DFT results

SOGGA gives a 2D sheet of VZr2Hf2Se10 (C2/m) (number of layers: 1) a magnetization M of 0.07 μ_B/atom. PBEsol+SOC gives the (010) surface plane of FeYbGe (C2/m) (thickness t = 4.1 Å) (remark: 4f moments left out) a magnetization M of 0.58 μ_B/atom. DFT (r2SCAN) predicts that the (100) surface of WRhNi6 (I4/mmm) (3.6 Å film) has a magnetization M of 0.26 μ_B/atom. PBEsol+SOC gives a (0001) film of Li2NiO2 (about 10 Å thick) a magnetization M of 0.40 μ_B/atom. hybrid DFT (HSE06) predicts that beta-copper pyrovanadate (remark: not the ground state) has a magnetization M of 0.18 μ_B/atom. HSEsol gives the (100) surface plane of Ni3Pt (I4/mmm) (thickness t = 9.0 Å) (remark: doubtful: the cells may be in different spin or electronic states, so their differences needn't come from the stated change) a magnetization M of 0.79 μ_B/atom. DFT (LDA) predicts that the (11-20) surface of KIrF6 (R-3m) (15.2 Å film) has a magnetization M of 0.25 μ_B/atom. DFT (PBEsol) gives the (100) surface of RhCo2 (P4/nmm) (6.5 Å film) a magnetization M of 1.23 μ_B/atom.